Computed values

| Formula | Space group | Method | Remark | Result |
|---|---|---|---|---|
| WSe2 | P6_3mc, #186 | HSE06 with spin–orbit coupling | - | undoped Seebeck coefficient (a, 900 K) 15 μV/K |
| Sc2Se3 | Fddd, #70 | r2SCAN with spin–orbit coupling | The undoped crystal's own electrons and holes change the coefficient by 10 μV/K or more up to 10¹⁸ per cm³ at 900 K, and the second set's often at heavier doping and lower temperature too. Those values hang on the gap, and on giving electrons and holes the same relaxation time. r2SCAN usually makes a gap too narrow. HSE06 gives these bands a gap of 1.30 eV | undoped Seebeck coefficient (c, 600 K) 11 μV/K; undoped Seebeck coefficient (c, 900 K) -5 μV/K |
| 6-MnP4 | - | r2SCAN with spin–orbit coupling | The undoped crystal's own electrons and holes change the coefficient by 10 μV/K or more up to 10¹⁸ per cm³ at 600 K and up to 10¹⁹ at 900 K, and the second set's often at heavier doping and lower temperature too. Those values hang on the gap, and on giving electrons and holes the same relaxation time. r2SCAN usually makes a gap too narrow | undoped Seebeck coefficient (300 K) 255 μV/K; undoped Seebeck coefficient (600 K) 104 μV/K |
| IrGa2 | Cmcm, #63 | HSE06 with spin–orbit coupling | - | undoped Seebeck coefficient (c, 600 K) 8 μV/K |
| Bi2Se3 | C2/m, #12 | HSE06 with spin–orbit coupling | - | undoped Seebeck coefficient (third, 300 K) -33 μV/K |
| Ba5In4Te4S7 | Imm2, #44 | r2SCAN with spin–orbit coupling | - | undoped Seebeck coefficient (b, 900 K) -948 μV/K; undoped Seebeck coefficient (c, 900 K) 177 μV/K |
| Nb2PdSe2S4 | C2/m, #12 | r2SCAN with spin–orbit coupling | The undoped crystal's own electrons and holes change the coefficient by 10 μV/K or more up to 10²¹ per cm³ at 300 K, up to 10²¹ at 600 K and up to 10²¹ at 900 K, and the second set's often at heavier doping and lower temperature too. Those values, of which some even have their sign reversed, hang on the overlap, and on giving electrons and holes the same relaxation time. r2SCAN can close a real gap | undoped Seebeck coefficient (300 K) -6 μV/K |
| Sb2TeSe2 | R3m | HSE06 with spin–orbit coupling | - | undoped Seebeck coefficient (a, 900 K) -3 μV/K |